hcp manganese (space group P6_3/mmc, #194), pressurized to 6 GPa by WC (remark: doubtful: it includes the strain energy of another functional's geometry) → enthalpy difference with respect to bcc -116.1 meV atom⁻¹